Simulation summary

Crystal & Space group & Functional & Result \\
\hline
stannite GaZn2CuSe4 & I-42m & HSE & valence-band Nv*K* at the HSE06 level 1.0; smallest eigenvalue of the HSE06 hole effective mass tensor 0.59 m_e; mh* in the heaviest direction (HSE06) 0.76 m_e; smallest HSE06-calculated vertical energy distance from the hole band to the next band near the VB edge 0.01 eV; assured hole complexity factor calculated with the HSE06 hybrid functional 1.0; assured DOS mass md* for holes from HSE06 0.70 m_e \\
RhAsS & P2_13 & HSE & valence-band Nv*K* at the HSE06 level 7.0; smallest eigenvalue of the HSE06 hole effective mass tensor 0.39 m_e; mh* in the heaviest direction (HSE06) 0.39 m_e; smallest HSE06-calculated vertical energy distance from the hole band to the next band near the VB edge 0.12 eV; assured hole complexity factor calculated with the HSE06 hybrid functional 7.0; assured DOS mass md* for holes from HSE06 1.41 m_e \\
InZn2AgS4 & I-42m & HSE & valence-band Nv*K* at the HSE06 level 2.9; smallest eigenvalue of the HSE06 hole effective mass tensor 0.71 m_e; mh* in the heaviest direction (HSE06) 0.95 m_e; smallest HSE06-calculated vertical energy distance from the hole band to the next band near the VB edge 0.01 eV; assured hole complexity factor calculated with the HSE06 hybrid functional 2.9; assured DOS mass md* for holes from HSE06 1.58 m_e \\
Zn2GeS4 & I-42m & HSE & valence-band Nv*K* at the HSE06 level 1.9; smallest eigenvalue of the HSE06 hole effective mass tensor 1.04 m_e; mh* in the heaviest direction (HSE06) 1.16 m_e; smallest HSE06-calculated vertical energy distance from the hole band to the next band near the VB edge 0.04 eV; assured hole complexity factor calculated with the HSE06 hybrid functional 1.7; assured DOS mass md* for holes from HSE06 1.54 m_e \\
magnesium orthogermanate & Fd-3m & HSE & valence-band Nv*K* at the HSE06 level 2.9; smallest eigenvalue of the HSE06 hole effective mass tensor 2.68 m_e; mh* in the heaviest direction (HSE06) 2.68 m_e; smallest HSE06-calculated vertical energy distance from the hole band to the next band near the VB edge 0.00 eV; assured hole complexity factor calculated with the HSE06 hybrid functional 2.7; assured DOS mass md* for holes from HSE06 4.63 m_e \\
BaCaTi2O6 & Amm2 & HSE & valence-band Nv*K* at the HSE06 level 3.2; smallest eigenvalue of the HSE06 hole effective mass tensor 0.92 m_e; smallest HSE06-calculated vertical energy distance from the hole band to the next band near the VB edge 0.63 eV; assured hole complexity factor calculated with the HSE06 hybrid functional 2.2; assured DOS mass md* for holes from HSE06 2.12 m_e \\
AgMgInTe3 & Cm & HSE & valence-band Nv*K* at the HSE06 level 1.6; smallest eigenvalue of the HSE06 hole effective mass tensor 0.18 m_e; mh* in the heaviest direction (HSE06) 3.20 m_e; smallest HSE06-calculated vertical energy distance from the hole band to the next band near the VB edge 0.20 eV; assured hole complexity factor calculated with the HSE06 hybrid functional 1.6; assured DOS mass md* for holes from HSE06 0.57 m_e \\
AlCuSeS & I2_12_12_1 & HSE & valence-band Nv*K* at the HSE06 level 1.1; smallest eigenvalue of the HSE06 hole effective mass tensor 0.91 m_e; mh* in the heaviest direction (HSE06) 1.26 m_e; smallest HSE06-calculated vertical energy distance from the hole band to the next band near the VB edge 0.05 eV; assured hole complexity factor calculated with the HSE06 hybrid functional 1.1; assured DOS mass md* for holes from HSE06 1.15 m_e \\
Ti3PbO7 & P2_1/m & HSE & valence-band Nv*K* at the HSE06 level 3.6; smallest eigenvalue of the HSE06 hole effective mass tensor 1.00 m_e; smallest HSE06-calculated vertical energy distance from the hole band to the next band near the VB edge 0.00 eV; assured hole complexity factor calculated with the HSE06 hybrid functional 3.6; assured DOS mass md* for holes from HSE06 4.46 m_e; Nv*K* (electrons, HSE06) 2.9 \\
AlGa2Te3 & C2/m & HSE & valence-band Nv*K* at the HSE06 level 2.9; smallest eigenvalue of the HSE06 hole effective mass tensor 0.38 m_e; mh* in the heaviest direction (HSE06) 3.53 m_e; smallest HSE06-calculated vertical energy distance from the hole band to the next band near the VB edge 0.10 eV; assured hole complexity factor calculated with the HSE06 hybrid functional 2.9; assured DOS mass md* for holes from HSE06 1.56 m_e \\
Ga3PSe3 & R3m & HSE & valence-band Nv*K* at the HSE06 level 2.8; smallest eigenvalue of the HSE06 hole effective mass tensor 0.17 m_e; mh* in the heaviest direction (HSE06) 1.63 m_e; smallest HSE06-calculated vertical energy distance from the hole band to the next band near the VB edge 0.26 eV; assured hole complexity factor calculated with the HSE06 hybrid functional 1.7; assured DOS mass md* for holes from HSE06 0.75 m_e \\
Ca2GeS4 & Pnma & HSE & valence-band Nv*K* at the HSE06 level 1.3; smallest eigenvalue of the HSE06 hole effective mass tensor 1.16 m_e; mh* in the heaviest direction (HSE06) 3.48 m_e; smallest HSE06-calculated vertical energy distance from the hole band to the next band near the VB edge 0.00 eV; assured hole complexity factor calculated with the HSE06 hybrid functional 0.9; assured DOS mass md* for holes from HSE06 1.65 m_e \\
Zn2Si2AsP3 & C2 & HSE & valence-band Nv*K* at the HSE06 level 1.1; smallest eigenvalue of the HSE06 hole effective mass tensor 0.27 m_e; mh* in the heaviest direction (HSE06) 0.78 m_e; smallest HSE06-calculated vertical energy distance from the hole band to the next band near the VB edge 0.06 eV; assured hole complexity factor calculated with the HSE06 hybrid functional 1.1; assured DOS mass md* for holes from HSE06 0.46 m_e \\
SnN2 & Pa-3 & HSE & valence-band Nv*K* at the HSE06 level 4.2; smallest eigenvalue of the HSE06 hole effective mass tensor 0.59 m_e; mh* in the heaviest direction (HSE06) 0.59 m_e; smallest HSE06-calculated vertical energy distance from the hole band to the next band near the VB edge 0.00 eV; assured hole complexity factor calculated with the HSE06 hybrid functional 4.2; assured DOS mass md* for holes from HSE06 1.54 m_e \\
MgSnP2 & I-42d & HSE & valence-band Nv*K* at the HSE06 level 1.1; smallest eigenvalue of the HSE06 hole effective mass tensor 0.52 m_e; mh* in the heaviest direction (HSE06) 0.67 m_e; smallest HSE06-calculated vertical energy distance from the hole band to the next band near the VB edge 0.05 eV; assured hole complexity factor calculated with the HSE06 hybrid functional 1.1; assured DOS mass md* for holes from HSE06 0.66 m_e \\
InCd2AgS4 & Cm & HSE & valence-band Nv*K* at the HSE06 level 2.9; smallest eigenvalue of the HSE06 hole effective mass tensor 0.33 m_e; mh* in the heaviest direction (HSE06) 13.88 m_e; smallest HSE06-calculated vertical energy distance from the hole band to the next band near the VB edge 0.16 eV; assured hole complexity factor calculated with the HSE06 hybrid functional 2.6; assured DOS mass md* for holes from HSE06 1.57 m_e \\
SnAs2S6 & R3 & HSE & valence-band Nv*K* at the HSE06 level 3.2; smallest eigenvalue of the HSE06 hole effective mass tensor 1.51 m_e; mh* in the heaviest direction (HSE06) 1.54 m_e; smallest HSE06-calculated vertical energy distance from the hole band to the next band near the VB edge 0.20 eV; assured hole complexity factor calculated with the HSE06 hybrid functional 3.2; assured DOS mass md* for holes from HSE06 3.29 m_e \\